First-principles data

## HfO2, tetragonal, S.G. P42/nmc, cation sites 6.25% Y and 6.25% Ta, coherent with the (001) plane of the polar phase at -2% biaxial strain, in its own most stable orientation, one SQS supercell (Hf28Y2Ta2O64)
GGA-PBEsol results
remark: not checked against measurements; the tetragonal cell is distorted, and is tetragonal only on average
pseudocubic lattice parameter, shortest axis: 4.929 angstrom
length of the middle pseudocubic axis: 5.130 angstrom
longest pseudocubic lattice parameter: 5.256 angstrom